Calculated properties

PET-OMat-S (machine-learned potential) run on MgPt2Al [P21], (001) facet, 5.0 Å film finished: surface energy = 1.17 J/m²
PET-OMAD-S (machine-learned potential) run on Hg2P3Cl [C2/c], (001) facet, 3.7 Å film finished: surface energy = 0.36 J/m²
r2SCAN meta-GGA run on Ge5Si2C [P3m1], (11-20) facet, 7.5 Å film (remark: doubtful: it includes the strain energy of another functional's geometry) finished: surface energy = 0.60 J/m²
DFT (PBEsol) run on GeSiO4 [Pmn21], (100) surface, 7.0 Å film finished: surface energy = 2.47 J/m²
DFT (PBE) run on HfZrN2 [C2/m], (010) facet, 4.8 Å film finished: surface energy = 2.74 J/m²
PET-OMat-S (machine-learned potential) run on Ge4S2SeTe [Cm], (010) facet, 4.0 Å film finished: surface energy = 0.18 J/m²
rev-vdW-DF2 run on Ir2ZnSi2 [P-3m1], (0001) facet, 11.0 Å film (remark: doubtful: it includes the strain energy of another functional's geometry) finished: surface energy = 1.52 J/m²
DFT-LDA run on ZrTaC2 [R-3m], (11-20) surface, 8.0 Å film (remark: doubtful: it includes the strain energy of another functional's geometry) finished: surface energy = 3.80 J/m²
MACE-MPA-0 (machine-learned potential) run on Cd2SeTe [P3m1], (11-20) facet, 8.9 Å film finished: surface energy = 0.16 J/m²
optB88-vdW run on Ta2NbN3 [P-62m], (10-10) facet, 18.0 Å film (remark: doubtful: it includes the strain energy of another functional's geometry) finished: surface energy = 3.52 J/m²
DFT (PBE) run on sodium nitrite (NaNO2) [Imm2], (110) facet, 12.1 Å film finished: surface energy = 0.10 J/m²
PET-MAD-S 1.6 (machine-learned potential) run on Ga3As2Sb [I-4m2], (100) surface, 8.2 Å film finished: surface energy = 0.61 J/m²
DFT (PBE) run on Fe5Ni [R-3m], (11-20) facet, 3.9 Å film finished: surface energy = 1.27 J/m²
revPBE run on CeS [Fm-3m], (110) surface, 7.9 Å film (remark: doubtful: it includes the strain energy of another functional's geometry) finished: surface energy = 1.07 J/m²
WC run on Mn2Fe3 [C2/m], (100) facet, 10.4 Å film (remark: doubtful: it includes the strain energy of another functional's geometry) finished: surface energy = 3.58 J/m²
DFT (PBEsol) run on bcc elemental iron, (001) facet, 5.6 Å film finished: surface energy = 3.05 J/m²; vs experiment: Fe (Im-3m): mean surface energy = 2.1 J/m² (generally measured just below the melting point)
DFT (PBE) run on WC-type niobium(III) nitride, (11-20) facet, 5.9 Å film (remark: doubtful: it includes the strain energy of another functional's geometry) finished: surface energy = 2.85 J/m²
DFT (PBEsol) run on ε-Ti2N [P42/mnm], (001) surface, 4.5 Å film finished: surface energy = 2.91 J/m²
DFT (PBE) run on TiWC [P3m1], (11-20) surface, 6.0 Å film finished: surface energy = 3.31 J/m²
WC run on CuAl3 [P-3m1], (10-10) facet, 7.3 Å film (remark: doubtful: it includes the strain energy of another functional's geometry) finished: surface energy = 0.74 J/m²
LDA (VWN) run on TaP [P-6m2], (11-20) surface, 11.6 Å film (remark: doubtful: it includes the strain energy of another functional's geometry) finished: surface energy = 2.90 J/m²
SCAN run on thallium monoiodide (TlI) [Fm-3m], (001) facet, 14.2 Å film (remark: doubtful: it includes the strain energy of another functional's geometry) finished: surface energy = 0.09 J/m²
DFT (PBEsol) run on FeB-type titanium monosilicide, (001) facet, 7.5 Å film (remark: doubtful: it includes the strain energy of another functional's geometry) finished: surface energy = 2.70 J/m²
r2SCAN+rVV10 run on B2 RuTi, (110) facet, 10.9 Å film (remark: doubtful: it includes the strain energy of another functional's geometry) finished: surface energy = 3.13 J/m²
PET-OMAD-S (machine-learned potential) run on RuCuAl [F-43m], (110) facet, 9.9 Å film finished: surface energy = 0.18 J/m²
r2SCAN meta-GGA run on TiCd [P4/nmm], (100) facet, 4.3 Å film (remark: doubtful: it includes the strain energy of another functional's geometry) finished: surface energy = 1.57 J/m²
PBE+D3(BJ) run on SrGa4 [I4/mmm], (100) facet, 4.4 Å film (remark: doubtful: it includes the strain energy of another functional's geometry) finished: surface energy = 0.92 J/m²
WC run on Cd [I4/mmm], (001) surface, 10.1 Å film (remark: doubtful: it includes the strain energy of another functional's geometry) finished: surface energy = 0.94 J/m²; vs experiment: Cd (phase not stated): mean surface energy = 0.67 J/m² (573 K)
MACE-MPA-0 (machine-learned potential) run on AgAuIn2O4 [P-6m2], (11-20) surface, 6.6 Å film finished: surface energy = 0.74 J/m²
r2SCAN meta-GGA run on SrPtGe3 [I4mm], (100) facet, 4.5 Å film (remark: doubtful: it includes the strain energy of another functional's geometry) finished: surface energy = 0.79 J/m²
Stillinger-Weber (force field) run on zinc-blende mercury(II) selenide [F-43m], (110) facet, 17.4 Å film finished: surface energy = 0.53 J/m²
DFT (PBEsol) run on cinnabar-type cadmium(II) telluride, (10-10) facet, 13.3 Å film (remark: doubtful: it includes the strain energy of another functional's geometry) finished: surface energy = 0.59 J/m²